{"compound": "NbB3", "space_group": "C2/c", "system": "dilute Ir solute", "method": "r²SCAN", "ΔH_sol(Ir) [eV]": 1.33, "heat of solution of iridium at its solubility limit [eV]": 1.87, "misfit volume of Ir [Å3]": -0.3}
{"compound": "monoclinic C3 Mo2 Zr2", "space_group": "#12", "system": "Ir in dilute solid solution", "method": "r²SCAN", "ΔH_sol(Ir) [eV]": 0.69, "heat of solution of iridium at its solubility limit [eV]": 1.32, "misfit volume of Ir [Å3]": -1.4}
{"compound": "Hf5N2", "space_group": "C2/c", "system": "dilute Ir solute", "method": "r²SCAN", "ΔH_sol(Ir) [eV]": 0.57, "heat of solution of iridium at its solubility limit [eV]": 2.91, "misfit volume of Ir [Å3]": 19.0}
{"compound": "monoclinic N1 Ti4 Zr1", "space_group": "#15", "system": "Ir in dilute solid solution", "method": "r²SCAN", "ΔH_sol(Ir) [eV]": -1.50, "heat of solution of iridium at its solubility limit [eV]": 1.23, "misfit volume of Ir [Å3]": -10.4}
{"compound": "tetragonal N5 Ti8", "space_group": "#115", "system": "Ir in dilute solid solution", "method": "r²SCAN", "ΔH_sol(Ir) [eV]": 1.45, "heat of solution of iridium at its solubility limit [eV]": 3.26, "misfit volume of Ir [Å3]": -1.9}
{"compound": "hexagonal Co3 Ga1 Zr2", "space_group": "#194", "system": "Ir in dilute solid solution", "method": "r²SCAN", "ΔH_sol(Ir) [eV]": -1.28, "heat of solution of iridium at its solubility limit [eV]": 0.18, "misfit volume of Ir [Å3]": 4.7}
{"compound": "cubic N1 Sc1 Zr3", "space_group": "#221", "system": "Ir in dilute solid solution", "method": "r²SCAN", "ΔH_sol(Ir) [eV]": -1.28, "heat of solution of iridium at its solubility limit [eV]": 1.05, "misfit volume of Ir [Å3]": -11.8}
{"compound": "cubic Co25 Ru4", "space_group": "#217", "system": "Ir in dilute solid solution", "method": "r²SCAN", "ΔH_sol(Ir) [eV]": -0.31, "heat of solution of iridium at its solubility limit [eV]": -0.08, "misfit volume of Ir [Å3]": 0.1}
{"compound": "hexagonal N1 Si3 Ta5", "space_group": "#193", "system": "Ir in dilute solid solution", "method": "r²SCAN", "ΔH_sol(Ir) [eV]": -0.20, "heat of solution of iridium at its solubility limit [eV]": 1.19, "misfit volume of Ir [Å3]": 3.8}
{"compound": "hexagonal Ga1 N2 Ti3", "space_group": "#194", "system": "Ir in dilute solid solution", "method": "r²SCAN", "ΔH_sol(Ir) [eV]": -0.54, "heat of solution of iridium at its solubility limit [eV]": 0.80, "misfit volume of Ir [Å3]": -0.7}